First-principles data

With AM05, we obtain for Ba2HfZrS3O3 (Cmmm) (remark: doubtful: it includes the strain energy of another functional's geometry) an energy of mixing from Ba2HfZrO6 and Ba2HfZrS6 in the P4/mmm structure of 183.1 meV/atom.